DFT results

| Compound | Symmetry | System | Method | Result |
|---|---|---|---|---|
| BaPdP | P63/mmc | (11-20) surface, 4.2 Å film | r2SCAN | average distance from each atom to its closest neighbor 2.593 Å; film thickness measured between the outermost atomic centers 2.346 Å; smallest interatomic separation 2.224 Å |
| HfZr3NbN5 | I4mm | (110) surface, 6.8 Å film | r2SCAN | average distance from each atom to its closest neighbor 2.187 Å; film thickness measured between the outermost atomic centers 4.767 Å; smallest interatomic separation 2.014 Å |
| PdNi4 | - | (100)-oriented film, approximately 7 Å thick, {211} in cubic notation, with iron replacing the outermost nickel | PBEsol | average distance from each atom to its closest neighbor 2.405 Å; distance between the outermost atomic planes 6.187 Å; distance from a substituent to the closest unsubstituted atom of the slab 2.364 Å |
| delafossite PdCoO2 | No. 166 | (11-20)-oriented surface, 7.0 Å slab | PBEsol | average distance from each atom to its closest neighbor 1.880 Å; film thickness measured between the outermost atomic centers 5.599 Å; smallest interatomic separation 1.806 Å |